First-principles data

HfZr3NbN5 [R3m], neutral N vacancy (site 4 of 5), 30-atom cell; HSE06 hybrid DFT; D(E) averaged from about 0.4 eV below to about 0.4 eV above E_F: 0.261 states/eV per atom
ScTiCu4Al2 [P4/mmm], Si substituting for Al (14-fold site), 1 in 8; r2SCAN meta-GGA; D(E) averaged from about 0.4 eV below to about 0.4 eV above E_F: 0.292 states/eV per atom
AlPdPt₆ [P4/mmm], point defect Ni_Pd, 1 out of 4; HSE03; D(E) averaged from about 0.4 eV below to about 0.4 eV above E_F: 0.732 states/eV per atom
Bi₆AuPd₃Sb₂ [R3̄]; optB88-vdW; D(E) averaged from about 0.4 eV below to about 0.4 eV above E_F: 0.434 states/eV per atom
PtNb [P4/mmm]; r2SCAN meta-GGA; D(E) averaged from about 0.4 eV below to about 0.4 eV above E_F: 0.582 states/eV per atom
Al₄PtSi [P4/mmm]; M11-L; D(E) averaged from about 0.4 eV below to about 0.4 eV above E_F: 0.287 states/eV per atom
La4PoTe3 [Pm-3m], neutral Po vacancy, 32-atom cell; r2SCAN+SOC; D(E) averaged from about 0.4 eV below to about 0.4 eV above E_F: 0.733 states/eV per atom
CuAu₂Y₃Mg₃ [P31m], neutral point defect Mg_Y, 27-site supercell; r2SCAN meta-GGA; D(E) averaged from about 0.4 eV below to about 0.4 eV above E_F: 0.699 states/eV per atom
Al₄CoRh₂ [P4/mmm], point defect Ni_Rh (site 1 of 2), 1 out of 8; HSE06 hybrid DFT; D(E) averaged from about 0.4 eV below to about 0.4 eV above E_F: 0.271 states/eV per atom; spin polarisation in the vicinity of the Fermi level: 28.16 %; net magnetic moment of the simulation cell (spin only): 3.607 Bohr magnetons; max. atomic spin moment m_s: 1.410 Bohr magnetons
InPd₆Sb [P6̄m2], neutral point defect V_Pd (site 1 of 2), 24-site supercell; HSE06 hybrid DFT; D(E) averaged from about 0.4 eV below to about 0.4 eV above E_F: 0.305 states/eV per atom
W₂CdZnSe₈ [P2]; DFT-LDA; D(E) averaged from about 0.4 eV below to about 0.4 eV above E_F: 0.435 states/eV per atom
Rh₃ScB [Pm3̄m]; HSE06 hybrid DFT; D(E) averaged from about 0.4 eV below to about 0.4 eV above E_F: 0.413 states/eV per atom
CaPdAs2 [P21/m], neutral Ca vacancy, 32-atom cell; GGA-PBEsol; D(E) averaged from about 0.4 eV below to about 0.4 eV above E_F: 0.384 states/eV per atom
RuSrP [P4/nmm], neutral point defect V_Sr, 24-site supercell; HSEsol; D(E) averaged from about 0.4 eV below to about 0.4 eV above E_F: 0.408 states/eV per atom
Hf₃Si₂ [P4/mbm], point defect Zn_Si, 1 out of 12; HSE06 hybrid DFT; D(E) averaged from about 0.4 eV below to about 0.4 eV above E_F: 0.534 states/eV per atom
AuNb₃Ta₂ [Cmmm]; HSEsol; D(E) averaged from about 0.4 eV below to about 0.4 eV above E_F: 0.754 states/eV per atom; mixing enthalpy with respect to Cmmm Nb₅Au and Cmmm Ta₅Au: 17.42 meV atom⁻¹
Au₄Cd₂Mg₂Ba₃ [Imm2]; r2SCAN meta-GGA; D(E) averaged from about 0.4 eV below to about 0.4 eV above E_F: 0.516 states/eV per atom; mixing enthalpy with respect to Immm Ba₃Mg₄Au₄ and Immm Ba₃Cd₄Au₄: -3.898 meV atom⁻¹
Sn₂Ba₂Sb₃ [P1̄], neutral point defect Sn_Sb (site 2 of 3), 28-site supercell; HSE06 hybrid DFT; D(E) averaged from about 0.4 eV below to about 0.4 eV above E_F: 0.241 states/eV per atom
NiMoSrP₂ [I4̄m2]; DFT-LDA; D(E) averaged from about 0.4 eV below to about 0.4 eV above E_F: 0.516 states/eV per atom
Sc2Rh4ZnSn [R-3m], Li substituting for Zn, 1 in 4; r2SCAN+rVV10; D(E) averaged from about 0.4 eV below to about 0.4 eV above E_F: 0.211 states/eV per atom
VTi₃Si₂Ge₂ [Pmmm]; DFT-LDA; D(E) averaged from about 0.4 eV below to about 0.4 eV above E_F: 0.676 states/eV per atom
Ga₃PdSr₃ [P1̄], neutral point defect Hᵢ, 28-site supercell; r2SCAN meta-GGA; D(E) averaged from about 0.4 eV below to about 0.4 eV above E_F: 0.640 states/eV per atom
SrAg4In8 [C2/m]; optB88-vdW; D(E) averaged from about 0.4 eV below to about 0.4 eV above E_F: 0.337 states/eV per atom
Mg5Pt3 [P-1], neutral Mg vacancy (site 3 of 3), 32-atom cell; HSE06 hybrid DFT; D(E) averaged from about 0.4 eV below to about 0.4 eV above E_F: 0.281 states/eV per atom
Ca2CuO3 [Immm], Sr substituting for Ca, 1 in 10; optB88-vdW; D(E) averaged from about 0.4 eV below to about 0.4 eV above E_F: 0.129 states/eV per atom
Zn₈Ag₃Sr₃ [C2/m], point defect Al_Zn (5-fold site), 1 out of 16; r2SCAN meta-GGA; D(E) averaged from about 0.4 eV below to about 0.4 eV above E_F: 0.428 states/eV per atom
CoPt4Ni3Si4 [Pm], neutral Pt vacancy (12-fold site), 24-atom cell; r2SCAN+SOC; D(E) averaged from about 0.4 eV below to about 0.4 eV above E_F: 0.310 states/eV per atom
W₂Nb₂S₃Se₅ [Pm], neutral point defect V_W (next to 2 S and 4 Se), 24-site supercell; HSE06+D3(BJ); D(E) averaged from about 0.4 eV below to about 0.4 eV above E_F: 0.145 states/eV per atom
ordered Zr₀.₅Ti₀.₅Te₂ [P2/m]; DFT-LDA; D(E) averaged from about 0.4 eV below to about 0.4 eV above E_F: 0.476 states/eV per atom
SnIr [P3̄m1]; r2SCAN meta-GGA; D(E) averaged from about 0.4 eV below to about 0.4 eV above E_F: 0.395 states/eV per atom
AlGaNiRu [Pmmm], point defect Sn_Al, 25% Sn doping; AM05; D(E) averaged from about 0.4 eV below to about 0.4 eV above E_F: 0.405 states/eV per atom
Nb5Ga2Sb [I4/mcm], neutral Nb vacancy (11-fold site), 32-atom cell; r2SCAN meta-GGA; D(E) averaged from about 0.4 eV below to about 0.4 eV above E_F: 0.470 states/eV per atom